optB88-vdW//rev-vdW-DF2 gives the reaction H2* + O* → OH* + H* on Mo(110) (remark: not checked against measurements) a reaction energy (each species adsorbed separately) of 0.12 eV.
optB88-vdW//rev-vdW-DF2 predicts that PH3* → PH2* + H* on Ru(0001) (remark: not checked against measurements) has a reaction energy (each species adsorbed separately) of -0.98 eV.